At the DFT (r2SCAN) level, an O atom (bonded to 1 In, 1 Ga and 2 Zn; 3.76 Å from the defect) at an O vacancy (charge 0; the missing O was bonded to 1 Ga and 2 Zn; nearest metals Ga at 1.4 Å, Zn at 1.8 Å, Ga at 2.9 Å, Zn at 3.1 Å and Ga at 3.8 Å) in low-density amorphous InGaZnO<sub>4</sub> (5.53 g/cm³) (remark: not checked against measurements; a learned potential made the glass; with the core hole its sign may differ) shows a ΔE<sub>B</sub>(O 1s, initial state) with respect to the pristine-film O average of 0.20 eV and an initial-state chemical shift of the O 1s XPS binding energy from the same atom's defect-free value of 0.18 eV.